Simulation summary

r2SCAN gives HfNbGa6 (P4/mmm) an imaginary part of the interband dielectric function at 0.5 eV of 29, an imaginary part of the interband dielectric function at 0.75 eV of 24, an imaginary part of the interband dielectric function at 1 eV of 20, an imaginary part of the interband dielectric function at 1.25 eV of 20, an imaginary part of the interband dielectric function at 1.5 eV of 22 and an imaginary part of the interband dielectric function at 2 eV of 23.

r2SCAN predicts that Sr2AlSn (P2_1/m) has an imaginary part of the interband dielectric function at 0.5 eV of 3.4, an imaginary part of the interband dielectric function at 0.75 eV of 7.1, an imaginary part of the interband dielectric function at 1 eV of 8.5, an imaginary part of the interband dielectric function at 1.25 eV of 13, an imaginary part of the interband dielectric function at 1.5 eV of 14 and an imaginary part of the interband dielectric function at 2 eV of 15.